DFT results

Compound & Space group & Case & Method & Remark & Result \\
\hline
Li2SbNbO6 & R-3, No. 148 & under uniaxial strain of +0.75% in the [0001] direction & PBEsol & without LO-TO splitting & highest phonon wavenumber at q = 0 (without LO–TO splitting) 828 cm⁻¹ \\
Al2O2Te & I4/mmm, No. 139 & - & PBE & - & formation energy per atom -1.62 eV atom⁻¹ \\
In5AlP4As2 & Cm & +3% biaxial strain in the (001) plane & PET-MAD-S 1.6 (machine-learned potential) & - & total energy per atom referenced to zero strain 18.56 meV per atom; mean in-plane stress σ∥ (positive = tensile) 3.737 GPa \\
Mo3Hf3CN5 & P3m1, No. 156 & in the Ti3Mo3CN5 lattice & PBE & - & mean density of states in a window of roughly ±0.4 eV centred on EF 0.392 states/eV per atom \\